According to HSE06 ΔSCF on r2SCAN+rVV10 geometries, a surface Si atom (bonded to 3 Si, and to Zr of the adsorbate; level with the adsorbate-free surface's top heavy atom) beside the adsorbed product of the step Si-H* + ZrCl4 → Si-ZrCl3* + HCl on Si(100)-(2×1) with the dangling bond of every dimer atom saturated by one H (coverage 0.85 per nm²) (remark: its lab check passed, but had no case like this; the product may have lower forms) has a core-level Si 2p3/2 binding energy (from the vacuum level of the adsorbate-free surface, calibrated to one measured line) of 103.72 eV and a core-level Si 2p3/2 binding-energy shift (relative to the substrate's own line) of -0.19 eV.